crystal, symmetry, theory, remark, formation energy per atom [eV atom⁻¹]
Fe2Co3Ga, "C2/m, No. 12", DFT-r2SCAN, doubtful: it includes the strain energy of another functional's geometry, -0.13